6.25 cat.% Al + 3.12 cat.% Ce co-doped tetragonal Hf$_{0.5}$Zr$_{0.5}$O$_2$ (P42/nmc) with compensating O vacancies on 1.56% of O sites, no applied stress, one SQS realization with cell contents Zr$_{15}$Hf$_{14}$Al$_2$CeO$_{63}$ by r2SCAN+rVV10 (remark: the tetragonal cell is distorted, and is tetragonal only on average) -> effective coordination number of aluminum 4.0, average bond length of Al 1.795 angstrom, effective coordination number of hafnium 6.5, average bond length of Hf 2.127 angstrom, effective coordination number of zirconium 6.5, average bond length of Zr 2.142 angstrom